[DD-PBE0] nitrogen incorporated in place of oxygen in the amorphous InGaZnO₄ network, O site originally coordinated by two Ga at 1.85 and 1.86 Å and one Zn at 2.11 Å (remark: a learned potential made the glass; not checked against measurements, and a related check on crystals missed; a single hole may be bound too weakly; one site in one model; includes a lasting rearrangement of the glass): correlation energy U including structural relaxation = -0.17 eV
[DFT-r2SCAN] oxygen interstitial (O_i) in amorphous In-Zn oxide with In:Zn = 1:5, at a site where it rests at charge 0 as a peroxide ion, with O bonded to In at 2.19 Å, Zn at 2.32 Å, and O bonded to Zn at 1.99 Å, Zn at 2.02 Å, In at 2.34 Å (remark: a learned potential made the glass; not checked against measurements, and a related check on crystals missed; a single hole may be bound too weakly; one site in one model; includes a lasting rearrangement of the glass; the holes would rather be in the valence band): correlation energy U including structural relaxation = 0.33 eV
[TASK] O vacancy near the interface of Hf₀.₅Zr₀.₅O₂/SiO₂ on the Si(001) substrate, 4.7 Å into the amorphous Hf0.5Zr0.5O2 from interface 3, the second interface of SiO2 with Hf0.5Zr0.5O2, at a site bonded to 2 Hf + 1 Zr (remark: one site in one model; includes a wider rearrangement of the stack; not converged with the cell's size; a lower structure may be missing; the same calculation in HSE06 missed its lab check): effective correlation energy U_eff at charge state +1 = -0.65 eV
[DFT-r2SCAN] O vacancy adjacent to the Si(001)/SiO₂ interface in model 3, distance to interface 1 = 2.7 Å, in a-SiO₂, Si coordination number 2 (remark: one site in one model; not converged with the cell's size; the same calculation in HSE06 missed its lab check): effective correlation energy U_eff at charge state +1 = -3.40 eV
[DD-PBE0] oxygen interstitial (O_i) in amorphous In-Zn oxide with In:Zn = 2:1, peroxide configuration when the defect charge is 0, one O coordinated to In at 2.20 and 2.26 Å, the other to In at 2.18, 2.26 and 2.31 Å (remark: a learned potential made the glass; not checked against measurements, and a related check on crystals missed; a single hole may be bound too weakly; one site in one model): correlation energy U including structural relaxation = -0.39 eV
[HSE06 (relaxed in HSE06)] O_i in a-In-Ga-Zn-O (In:Ga:Zn = 1:1:2), peroxide-type site, coordination in charge state 0: O_a (Ga 1.93 Å, In 2.19 Å), O_b (In 2.07 Å, Zn 2.20 Å) (remark: a learned potential made the glass; not checked against measurements, and a related check on crystals missed; one site in one model): correlation energy U including structural relaxation = -0.48 eV
[TASK] an O vacancy near the interface of Si4O5N2 on Si(001), 4.3 Å into the amorphous Si4O5N2 from interface 1, at a site bonded to 2 Si (remark: one site in one model; the same calculation in HSE06 missed its lab check): effective correlation energy U_eff at charge state +1 = -2.12 eV
[DFT-HSE06] interstitial C near the interface of SiO₂ on the polar faces of 4H-SiC, 0.6 Å into the amorphous SiO2 from interface 2, the C face, (000-1), of 4H-SiC against SiO2, bonded to 1 C + 2 O at charge +2, bonded to 1 C + 1 H + 1 O + 1 Si at charge -2 (remark: one site in one model; includes a wider rearrangement of the stack; the defect moves or rebonds away from this site; this method missed its lab check): effective correlation energy U_eff at charge state -1 = 0.07 eV
[TASK] interface-adjacent H interstitial at the coherent Al₀.₂₅Ga₀.₇₅N/GaN(0001) heterointerface, 5.2 Å into the Al0.25Ga0.75N from interface 2, the N face, (000-1), of GaN against Al0.25Ga0.75N, bonded to 1 Ga + 1 N at charge +1, bonded to 3 Ga at charge -1 (remark: one site in one model; the same calculation in HSE06 missed its lab check): effective correlation energy U_eff at charge state 0 = -1.94 eV
[HISS] single N-for-O substitution in an amorphous oxide with cation composition In:Ga:Zn = 1:3:2, first coordination shell of the O site before defect formation: Ga 1.79 Å, Zn 1.94 Å, Zn 2.10 Å, In 2.41 Å (remark: a learned potential made the glass; not checked against measurements, and a related check on crystals missed; a single hole may be bound too weakly; one site in one model; includes a lasting rearrangement of the glass): correlation energy U including structural relaxation = -0.02 eV
[DFT-HSE06] an interstitial O2 molecule in amorphous Ga-Zn oxide (Ga:Zn = 2:1), at a site beside a void where it rests at charge 0 as a triplet O2 molecule, with O bonded to no metal, and O bonded to no metal (remark: a learned potential made the glass; not checked against measurements, and a related check on crystals missed; one site in one model): correlation energy U including structural relaxation = 0.41 eV
[DFT-r2SCAN] Si₀.₇₅Ge₀.₂₅(110)/SiO₂ interface with Si₀.₇₅Ge₀.₂₅ pseudomorphically strained to Si, Si dangling bond (backed by three Si, a centre of the Pb family) near the interface, 0.8 Å deep in Si₀.₇₅Ge₀.₂₅, measured from interface 2 (remark: one site in one model; the same calculation in HSE06 failed its lab check on Si and SiC): effective correlation energy U_eff at charge state 0 = 0.86 eV
[DFT-r2SCAN] single N-for-O substitution in an amorphous oxide with cation composition In:Ga:Zn = 5:1:3, O site originally coordinated by two Zn at 1.90 and 2.10 Å and two In at 2.11 and 2.15 Å (remark: a learned potential made the glass; not checked against measurements, and a related check on crystals missed; a single hole may be bound too weakly; one site in one model): correlation energy U including structural relaxation = 0.14 eV
[HSE06 (relaxed in HSE06)] defect of charge +2 consisting of holes self-trapped as a peroxide in an amorphous oxide of indium, gallium and zinc in the atomic ratio 1:2:1, localized within a few Å of a VBM O site, initially with d(O–Ga) = 1.88 Å and d(O–Zn) = 1.95, 2.00, 2.08 Å (remark: a learned potential made the glass; not checked against measurements, and a related check on crystals missed; one site in one model; includes a lasting rearrangement of the glass; a lower form of another sort isn't counted): correlation energy U including structural relaxation = -1.30 eV
[HISS] extra O atom at an interstitial site near the amorphous Al₂O₃/amorphous InGaZn₄O₇ interface, 0.3 Å into the amorphous Al2O3 from interface 2, bonded to 1 Al + 1 O at charge 0, bonded to 2 Al + 1 Ga at charge -2 (remark: one site in one model; not converged with the cell's size; the same calculation in HSE06 missed its lab check): effective correlation energy U_eff at charge state -1 = -0.56 eV
[TASK] oxygen vacancy near the a-HfO₂/a-InGaZn₄O₇ interface, site in the amorphous InGaZn₄O₇ film, 0.9 Å off interface 2, bonds to 1 hafnium, 1 indium and 2 zinc (remark: one site in one model; a nearby site is lower; a lower state of another sort isn't counted; not converged with the cell's size; a lower structure may be missing; the same calculation in HSE06 missed its lab check): effective correlation energy U_eff at charge state +1 = 0.62 eV
[DFT-r2SCAN] oxygen interstitial (O_i) in amorphous Ga-Zn oxide with Ga:Zn = 1:2, site of a peroxide dumbbell at defect charge 0, one O lying 1.90 Å from Ga and 2.08 Å from Zn, its partner 1.92 and 1.98 Å from two Zn atoms (remark: a learned potential made the glass; not checked against measurements, and a related check on crystals missed; a single hole may be bound too weakly; one site in one model; a lower form of another sort isn't counted): correlation energy U including structural relaxation = -0.64 eV
[DFT-HSE06] interstitial O in amorphous In-Ga-Zn oxide (In:Ga:Zn = 3:2:1), at a site where it rests at charge 0 as a peroxide ion, with O bonded to In at 2.12 Å, In at 2.18 Å, and O bonded to In at 2.19 Å, In at 2.25 Å (remark: a learned potential made the glass; not checked against measurements, and a related check on crystals missed; a single hole may be bound too weakly; one site in one model; includes a lasting rearrangement of the glass): correlation energy U including structural relaxation = -0.73 eV
[HSE06 (relaxed in HSE06)] holes self-trapped as a peroxide in the +2 charge state in amorphous gallium zinc oxide (Ga:Zn atomic ratio 1:1), on atoms up to a few Å from a valence-band-edge O atom initially bound to Zn (1.84 Å), Zn (1.85 Å) and Zn (1.94 Å) (remark: a learned potential made the glass; not checked against measurements, and a related check on crystals missed; one site in one model): correlation energy U including structural relaxation = -0.31 eV
[DFT-r2SCAN] single N-for-O substitution in an amorphous oxide with cation composition In:Ga:Zn = 4:1:1, O site, d(In–O) = 2.07, 2.10, 2.23 Å in the defect-free cell (remark: a learned potential made the glass; not checked against measurements, and a related check on crystals missed; a single hole may be bound too weakly; one site in one model): correlation energy U including structural relaxation = -0.18 eV
[DFT-HSE06] an O vacancy near the interface of amorphous HfO2 on amorphous Al2O3, 0.5 Å into the amorphous HfO2 from interface 2, at a site bonded to 1 Al + 3 Hf (remark: one site in one model; not converged with the cell's size; this method missed its lab check): effective correlation energy U_eff at charge state -1 = -0.97 eV
[HISS] oxygen vacancy near the a-HfO₂/a-InGa₃Zn₂O₈ interface, site in the amorphous InGa₃Zn₂O₈ film, 1.4 Å off interface 1, bonds to 2 gallium and 1 hafnium (remark: one site in one model; includes a wider rearrangement of the stack; not converged with the cell's size; a lower structure may be missing; the same calculation in HSE06 missed its lab check): effective correlation energy U_eff at charge state +1 = -2.46 eV
[HISS] N_O defect in a-Ga-Zn-O (Ga/Zn = 1/5), O site originally coordinated by four Zn atoms at 1.89, 1.94, 1.96 and 2.19 Å (remark: a learned potential made the glass; not checked against measurements, and a related check on crystals missed; a single hole may be bound too weakly; one site in one model): correlation energy U including structural relaxation = -0.01 eV
[HISS] a Ga vacancy near the interface of Al2O3 on GaN(0001), 4.2 Å into the GaN from interface 2, the N face, (000-1), of GaN against Al2O3, at a site bonded to 4 N (remark: one site in one model; the defect moves or rebonds away from this site; includes a wider rearrangement of the stack; not converged with the cell's size; an unsure charge correction; the same calculation in HSE06 missed its lab check): effective correlation energy U_eff at charge state +3 = 1.09 eV